compound  space group  case  functional  result
ringwoodite (Mg2SiO4)  -  -  r2SCAN meta-GGA  self-trapping energy of the hole polaron 0.86 eV; depth of the hole polaron level 2.22 eV
K3ScTe3  C2/m  -  r²SCAN+rVV10  net spin moment 0.00 μB per atom
Mg8TiHg7  I4/mmm  -  r2SCAN meta-GGA  ΔH_f -0.19 eV per atom
garnet-type Ca3Lu2Ge3O12  -  -  r2SCAN meta-GGA  bulk modulus B 122 GPa
Ti2MoSi  F-43m  (221) facet  r2SCAN meta-GGA  specific surface energy 2.00 J m⁻²
Zr3In  Pm-3m  -  r2SCAN meta-GGA  bulk modulus B 100 GPa
TiMo2Al  F-43m  -  r2SCAN meta-GGA  net spin moment 0.00 μB per atom
LaAgOTe  P4/nmm  -  r2SCAN meta-GGA  crystallographic density D_x 7.23 g/cc; decomposition energy ΔE_d (compound minus competing phases) -9 meV per atom; cohesion energy 5.09 eV per atom
FeMoO4Cl  P4/nmm  -  r²SCAN+U+rVV10  computed min. direct gap 2.53 eV
CsGaC9Te2  P2/m  -  r²SCAN+rVV10  ΔH_f -0.20 eV per atom
Rb2LiVO4  F-43m  -  r²SCAN+U  crystallographic density D_x 3.52 g/cc; decomposition energy ΔE_d (compound minus competing phases) 89 meV per atom
CuAsSe2  Cmc2_1  (010) facet  r²SCAN+rVV10  specific surface energy 0.18 J m⁻²